[WC] CoCdO₂ [P4/mmm] (remark: doubtful: it includes the strain energy of another functional's geometry): mixing enthalpy with respect to Fm-3m CdO and Fm-3m CoO = 179.4 meV per atom